[r2SCAN+rVV10] NaCeTe2 (R-3m): density of states effective mass for electrons = 22 mₑ, conduction band effective density of states Nc at room temperature = 2.7e+21 per cm³, gap to the next-higher conduction band in the same spin channel = 0.00 eV, effective hole mass for density of states calculations = 29 mₑ, effective density of states for holes at room temperature = 3.9e+21 per cm³, energy offset ΔE to the next same-spin valence band = 0.80 eV
[r2SCAN+rVV10] TlPuSiS4 (P-1): density of states effective mass for electrons = 8.1 mₑ, conduction band effective density of states Nc at room temperature = 5.8e+20 per cm³, gap to the next-higher conduction band in the same spin channel = 0.03 eV, spin splitting between the conduction band edges = 1.07 eV, effective mass of a hole (m*h) = 24 mₑ, effective hole mass for density of states calculations = 11 mₑ
[DFT-r2SCAN] Ba2Fe2OSe2F2 (I4/mmm): density of states effective mass for electrons = 15 mₑ, conduction band effective density of states Nc at room temperature = 1.4e+21 per cm³, gap to the next-higher conduction band in the same spin channel = 0.52 eV, effective mass of a hole (m*h) = 6.6 mₑ, effective hole mass for density of states calculations = 7.5 mₑ, effective density of states for holes at room temperature = 5.1e+20 per cm³
[r2SCAN+U+rVV10] KFeCl3 (C2/m): density of states effective mass for electrons = 24 mₑ, conduction band effective density of states Nc at room temperature = 3e+21 per cm³, gap to the next-higher conduction band in the same spin channel = 0.06 eV, effective hole mass for density of states calculations = 22 mₑ, effective density of states for holes at room temperature = 2.6e+21 per cm³, energy offset ΔE to the next same-spin valence band = 0.18 eV